Computed values

- non-polar orthorhombic (Pbcn) HfO2 with Gd on 6.25% of the cation sites, Ti on 3.12% of the cation sites and compensating vacancies on 1.56% of the O sites, stress-free, one quasi-random Hf29Gd2TiO63 cell: r2SCAN+rVV10 mean Bader charge of Gd 2.22 e, mean Bader charge of Hf 2.73 e, mean Bader charge of Ti 2.38 e, mean Bader charge of O -1.36 e
- P42/nmc-phase Hf0.5Zr0.5O2 whose cation sites are 6.25% Gd and whose O sites are 1.56% vacant, the vacancies compensating the dopant, -3% biaxial strain relative to the polar phase's (111) plane, lowest-energy orientation for this phase, one Hf15Zr15Gd2O63 SQS cell: r2SCAN+rVV10 (remark: the tetragonal cell is distorted, and is tetragonal only on average) mean Bader charge of Gd 2.21 e, mean Bader charge of Hf 2.72 e, mean Bader charge of Zr 2.69 e, mean Bader charge of O -1.36 e
- polar orthorhombic (Pca21) HfO2 with Gd on 6.25% of the cation sites and compensating vacancies on 1.56% of the O sites, stress-free, one quasi-random Hf30Gd2O63 cell: r2SCAN+rVV10 mean Bader charge of Gd 2.20 e, mean Bader charge of Hf 2.73 e, mean Bader charge of O -1.37 e
- P42/nmc-phase Hf0.5Zr0.5O2 whose cation sites are 12.5% Gd and whose O sites are 3.12% vacant, the vacancies compensating the dopant, -2% biaxial strain relative to the polar phase's (001) plane, lowest-energy orientation for this phase, one Hf14Zr14Gd4O62 SQS cell: r2SCAN+rVV10 (remark: the tetragonal cell is distorted, and is tetragonal only on average; nearer to cubic than to tetragonal) mean Bader charge of Gd 2.21 e, mean Bader charge of Hf 2.72 e, mean Bader charge of Zr 2.69 e, mean Bader charge of O -1.36 e